Calculated properties

crystal	space group	case	theory	remark	result	lab value
Sr4YTe5	I4/m	-	r2SCAN	-	near-Fermi-level density of states (DOS, window half-width ≈ 0.2 eV) 0.297 states/eV per atom	-
copper(I) dicyanamide (CuC₂N₃)	Cmcm	Ir_Cu center, 25% Ir	r2SCAN+D3(BJ)	doubtful: the moment doesn't fit the electron count, so bands are partly filled on this k-mesh	total spin moment per cell 1.333 Bohr magnetons; highest spin magnetic moment among all atomic sites 0.609 Bohr magnetons	-
Nb₂Ta₂Ti	C2/m	(110) surface, 8.7 Å film	r2SCAN+SOC	-	surface energy per unit area 2.54 J m⁻²	-
BiNiZr	Cmcm	-	OFR2	doubtful: it includes the strain energy of another functional's geometry	heat of formation -0.42 eV atom⁻¹	-
dititanium carbide (Ti₂C)	-	(100)-oriented film, about 10 Å thick, with Zr for the outermost Ti	r2SCAN	doubtful	workfunction 3.62 eV	-
Mo₂W₂NbS₁₀	Cm	-	HSE06+D3(BJ)	-	computed band gap 0.00 eV	-
chalcopyrite copper thiogallate	I-42d	C_Ga center, 25% C	DD-r2SCANH	-	computed widest gap in the density of states around EF 1.364 eV; computed HOMO-LUMO energy gap ΔEHL 1.364 eV; total spin moment per cell 1 Bohr magnetons; highest spin magnetic moment among all atomic sites 0.451 Bohr magnetons	undoped CuGaS2 (chalcopyrite, I-42d): band gap = 2.43 eV (direct)
Nb₄B₂SnGe	P-6m2	-	r2SCAN	-	average volume per atom 15.7 A^3/atom	-